Simulation summary

With PBEsol, we obtain for a (110)-oriented WGeSi surface [I4mm] (4.6 Å thick layer) a surface energy σ of 2.16 J/m².
Calculations on the (110) surface of YInN2 [P4/mmm] (4.8 Å film) with PBE yield a work function Φ of 3.64 eV.
Calculations on the (001) surface plane of tantalum diarsenide (TaAs2) [C2/m] (13.5 Å thick layer) with RPBE (remark: doubtful: it includes the strain energy of another functional's geometry) yield a surface energy σ of 1.60 J/m².
Calculations on a (11-20)-oriented CdHgSeTe surface [P3m1] (11.4 Å thick layer) with PBEsol+D3(BJ) yield an electron affinity χ of 4.22 eV.
Calculations on ScGa3O6 [R3] with PBEsol yield a bulk elastic modulus of 166 GPa.
With r²SCAN, we obtain for a (010)-oriented GaAl2Sb3 surface [Imm2] (13.1 Å thick layer) a surface energy σ of 0.68 J/m².
Calculations on Cu2SnBi [P-6m2] with PBEsol (remark: without LO-TO splitting) yield a highest-frequency Γ mode without LO–TO splitting of 212 cm⁻¹.
With rSCAN, we obtain for NbMo2WSe8 [Pmm2] a theoretical electronic band gap of 0.00 eV.
Experimentally, ZrO2 (monoclinic, P21/c) has a mean surface energy of 1.9 J/m² (surface enthalpy, derived from experimental data). With PBE, we obtain for a (100)-oriented anatase-type zirconium oxide surface [I41/amd] (6.0 Å thick layer) a surface energy σ of 0.89 J/m².
Calculations on a 2D sheet of GaTeCl [Pnnm] (1 ML) with PBE+D3(BJ) yield a reciprocal of the direction-averaged inverse hole effective mass of 0.339 m₀.
Experimentally, Bi2Te3 (R-3m) has an ionisation energy of 5.3 eV (photoemission threshold). Calculations on a 2D sheet of bismuth(III) telluride (Bi2Te3) [R-3m] (1 ML) with PBE+D3(BJ) yield an ionisation energy of 5.36 eV.
With PET-OMat-S (machine-learned potential), we obtain for a (11-20)-oriented Sn2STe surface [R-3m] (8.5 Å thick layer) a surface energy σ of 0.13 J/m².